Within HSE06 hybrid DFT, a (001) slab of NbSr$_{2}$Li$_{3}$N$_{4}$ (No. 58) (2 Li (out of Li$_{2}$SrN$_{2}$) termination above SrN$_{2}$ (out of Li$_{2}$SrN$_{2}$) and Li$_{2}$Sr$_{2}$Nb$_{2}$N$_{4}$, from the bulk band edges) is found to have an EA of 0.14 eV.
Within r2SCAN with HSE06 band edges, substitutional promethium on the dysprosium site in MoDyO$_{4}$Cl (No. 12) (in the growth environment that most promotes this defect) is found to have a formation energy ΔE$_{f}$ with the Fermi level at the center of the bandgap of -0.02 eV.
Within r2SCAN+rVV10, a (102) slab of CuBiSe$_{2}$ (No. 62) (Se termination above 2 Cu) is found to have a mean tensile surface stress (τ$_{11}$ + τ$_{22}$)/2 of -0.1 N/m.
A (11$\bar{1}$) slab of CdCu$_{2}$SiTeSe$_{3}$ (No. 8) (a half layer of Cd termination above Se) was studied in r2SCAN meta-GGA, where its avg. surface energy γ$_{s}$ equals 0.43 J/m^2 and its tensile surface stress averaged over both faces and all in-plane directions equals -0.1 N/m.